Computed values

With PBE+U, we obtain for NaBa4V3O12 [Im-3m] a net spin moment of 0.0 μB per atom.
With SCAN, we obtain for Mn2GaAlPb2 [P4mm] a net spin moment of 1.2 μB per atom.
Calculations on RuInF4 [P-43m] with LDA+U yield a net spin moment of 0.6 μB per atom.
With PBE+U, we obtain for Tl3Fe3Ge2O7 [P-1] a net spin moment of 0.0 μB per atom.